{"formula": "tetradymite-type Sb2SeTe2", "sg": "R-3m", "xc": "r2SCAN+D4", "remark": "doubtful: it includes the strain energy of another functional's geometry", "formation energy [eV per atom]": -0.20}